Computed values

We ran r2SCAN+rVV10 on V2AlC(0001) deposited on TiO2(101) [I41/amd] and found that its shortest distance across the interface is 1.84 Å and its interfacial dipole shift is -0.209 eV.